## orthorhombic Cu5Y3 [Cmcm]
r2SCAN results
magnetic moment per atom: 0.00 μ_B/atom

## stillwellite-type BO5PPb
r2SCAN results
magnetic moment per atom: 0.00 μ_B/atom

## trigonal AgBa6Rh2 [P-31m]
r2SCAN results
remark: the magnetic order is undecided
magnetic moment per atom: 0.04 μ_B/atom

## monoclinic BCo2Nb [P21/c]
r2SCAN results
magnetic moment per atom: 0.00 μ_B/atom

## monoclinic BiS6Te2 [C2/m]
vdW-DF-cx results
magnetic moment per atom: 0.00 μ_B/atom

## orthorhombic Mg2N3Ta [Cmc21]
PBE0 results
magnetic moment per atom: 0.00 μ_B/atom

## tetragonal As2CsFe2 [I4/mmm]
r2SCAN results
magnetic moment per atom: 0.00 μ_B/atom

## benitoite-type BaO9Si3Sn
r2SCAN results
magnetic moment per atom: 0.00 μ_B/atom

## Gd2Mo4O15 [P21/c]
r2SCAN+U results
remark: the magnetic order is undecided
magnetic moment per atom: 0.67 μ_B/atom

## HfV2Ga4 [I4/mmm]
r2SCAN results
magnetic moment per atom: 0.00 μ_B/atom

## orthorhombic CuIn3Se5 [C2221]
r2SCAN results
magnetic moment per atom: 0.00 μ_B/atom

## orthorhombic Ag2BaS4Si [I222]
r2SCAN results
magnetic moment per atom: 0.00 μ_B/atom

## orthorhombic O3ScV [Ibca]
r2SCAN+U results
remark: the magnetic order is undecided
magnetic moment per atom: 0.40 μ_B/atom

## monoclinic AsS5Sc5 [C2/m]
r2SCAN results
magnetic moment per atom: 0.00 μ_B/atom

## orthorhombic SnSr2 [Pnma]
HSE06+D3 results
magnetic moment per atom: 0.00 μ_B/atom

## cubic Al7Mg [Fm-3m]
LDA results
magnetic moment per atom: 0.00 μ_B/atom

## La2OS2 [P21/c]
r2SCAN results
magnetic moment per atom: 0.00 μ_B/atom

## YCuSi [P63/mmc]
r2SCAN results
magnetic moment per atom: 0.00 μ_B/atom

## tetragonal Ca2Na2Nb5O16Rb [P4/mmm]
HSE06 results
magnetic moment per atom: 0.00 μ_B/atom

## orthorhombic F4Se [P212121]
r2SCAN+D4 results
magnetic moment per atom: 0.00 μ_B/atom

## orthorhombic FO7Ta3 [Cmm2]
r2SCANh results
magnetic moment per atom: 0.00 μ_B/atom

## hexagonal N3SnTi4 [P63/mmc]
r2SCAN results
magnetic moment per atom: 0.00 μ_B/atom

## monoclinic Er5GeS5 [C2/m]
r2SCAN results
remark: 4f moments left out
magnetic moment per atom: 0.00 μ_B/atom

## monoclinic AlRb6Sb3 [P21/m]
r2SCAN+rVV10 results
magnetic moment per atom: 0.00 μ_B/atom